Computed values

| Formula | Symmetry | Case | Theory | Remark | Result |
|---|---|---|---|---|---|
| Ga2Al2PAs3 | #115 | - | r²SCAN+D3(BJ)-ATM | - | ⟨ε∞⟩ 9.353; directionally averaged long-wavelength refractive index 3.058 |
| MgCd2HgO4 | #160 | - | LDA | - | formation energy from the elements -1.27 eV/atom |
| Ge3SeTe2 | #12 | 4 GPa | HSE03 | - | calculated min. direct gap 0.170 eV |
| Sr2ZrLaO6 | Fm-3m | - | LDA | - | atomic volume 15.8 Å³/atom |
| Mn6AlGaC2 | #123 | - | WC | doubtful: it includes the strain energy of another functional's geometry | formation energy from the elements -0.20 eV/atom |
| MgHgSe10 | C2/m | - | MACE-MPA-0 (machine-learned potential) | doubtful: it includes the strain energy of another functional's geometry | formation energy from the elements -0.01 eV/atom |
| Ba2SnTiO6 | #99 | [001], [100] shear strain component = +1.5% | r²SCAN | - | effective mass of electrons 0.52 m₀ |
| Sn4SiGe5 | #44 | +1.5% uniaxial strain parallel to [010] | r²SCAN | - | maximum first-shell Sn–neighbour separation r_max 2.780 Å; strain averaged over the two transverse directions -0.342 % |